Calculated properties

* At1 Hf1 N1 (space group Pmmn, No. 59): HSE06+D3(BJ) me* 0.39 m_e
* C1 O2 (space group P6222, No. 180): rev-vdW-DF2 me* 1.24 m_e
* C5 Fe1 O5 (space group C2/c, No. 15), ε_biax = -1% in the (001) plane: HISS me* 3.38 m_e
* magnesium beryllium cadmium sulfide (MgBeCd4S6) (space group Cm, No. 8), fixed MgBeHg4S6 cell: GGA-PBEsol me* 0.19 m_e
* Ag1 Fr3 P1 Rb2 Sb1 (space group R3m, No. 160), fixed Fr3K2AgSbP cell: r²SCAN me* 0.18 m_e
* As1 Be1 P1 Rb4 (space group R3m, No. 160), fixed Cs4BeAsP cell: mTASK me* 0.41 m_e
* Pb4 Se2 Sn1 Te3 (space group Imm2, No. 44): WC me* 0.12 m_e
* WSeBr2I2 (space group P1): HSE (remark: doubtful) me* 1.83 m_e
* CsScS2 (space group P63/mmc), at 0.5 GPa: r2SCAN+SOC me* 0.57 m_e
* sodium calcium iridium hydride (NaCaIrH6) (space group P4/nmm, No. 129): LDA me* 0.51 m_e
* C17H22B10 (space group P-1), at 1 GPa: HSE06+D3 me* 3.89 m_e
* Ga2TeSe2 (space group P1): r²SCAN (remark: doubtful) me* 0.18 m_e